[r2SCAN + one-dimensional multiphonon theory with HSE06 coupling] gallium(III) nitride, N vacancy adjacent to S on the N site (V_N–S_N), total magnetic moment 1 μB for q = +1 and 0 μB for q = 0 (remark: such values missed their lab check badly, and real capture can be far faster): direct NMP electron capture cross section, 300 K, charge state +1 = 6.3e-15 cm²
[r2SCAN+rVV10] amorphous phase of Y2O3, one triplet O2 molecule, lowest-energy interstitial site of one cell, centre 1.37 Å from the nearest pristine host atom, shortest nonbonded contact O···O 2.54 Å, static configuration (remark: a learned potential made the glass; bonds of the glass change; the search can miss sites where the gas takes an electron or reacts; counted from a lower form of the glass; the gas is partly an ion, which semilocal DFT favours; some of the gas's spin passes to the glass): highest harmonic frequency of the guest (host atoms fixed) = 1260 1/cm, 2nd highest harmonic normal-mode frequency of the gas species with the glass network fixed = 270 1/cm, 3rd highest harmonic normal-mode frequency of the gas species with the glass network fixed = 240 1/cm, 4th largest harmonic wavenumber of the guest species with the host immobilized = 200 1/cm, 5th largest harmonic wavenumber of the guest species with the host immobilized = 150 1/cm, 6th largest harmonic wavenumber of the guest species with the host immobilized = 90 1/cm